Simulation summary

crystal; space group; system; theory; remark; work function φ [eV]
Co₃Ir₄Ru; P4/mmm, no. 123; (110)-oriented surface, 5.6 Å thick film; DFT-r2SCAN; doubtful; 5.03
ZrTe3; -; neutral Zr-on-Te antisite (next to 4 Zr) in a sheet, 32-atom cell; DFT-PBEsol; doubtful; 4.93
ordered GaTe₀.₅Se₀.₂₅S₀.₂₅; -; neutral missing Ga atom (V_Ga) (site 7 of 8) in a sheet, 32-atom simulation cell; DFT-PBEsol; doubtful; 5.43
LiReO3; R3c; (11-20) surface, 7.6 Å film; DFT-r2SCAN; -; 4.46
SnV₅; Cmmm, no. 65; (100)-oriented surface, 4.3 Å thick film; r2SCAN+D3(BJ); -; 4.74
Al₃Ag₈; C2/m, no. 12; (100)-oriented surface, 8.8 Å thick film; DFT-r2SCAN; -; 4.17
PtRh₃; P4/mmm, no. 123; (110)-oriented surface, 7.6 Å thick film; DFT-PBEsol; -; 5.37
Sc2As; P4/nmm; (100) surface, 11.8 Å film; HISS+SOC; -; 3.46
VTaB₄; P6/mmm, no. 191; (112̄0)-oriented surface, 4.6 Å thick film; HSE12s; -; 5.27
InPt₅; C2/m, no. 12; (100)-oriented surface, 9.2 Å thick film; r2SCAN+SOC; -; 5.31
Ag₃AuPt₂; P3̄m1, no. 164; (0001)-oriented surface, 21.2 Å thick film; GAM; -; 4.58
CaPtP; P-6m2; (11-20) surface, 16.1 Å film; r2SCAN+D3(BJ)+SOC; -; 3.93
Ti₂HfTe₆; -; Al on the Ti site (Al_Ti) in a sheet, 1-in-8 replacement; DFT-PBEsol; -; 4.88
Hf₄CN₃; P3̄m1, no. 164; (101̄0)-oriented surface, 8.2 Å thick film; DFT-r2SCAN; -; 3.62
Nb₂SC MAX phase; -; (112̄0)-oriented surface, 4.9 Å thick film; DFT-r2SCAN; -; 3.91
Ga₄Au₂Sc₃; C2/m, no. 12; (001)-oriented surface, 7.3 Å thick film; DFT-PBEsol; -; 4.16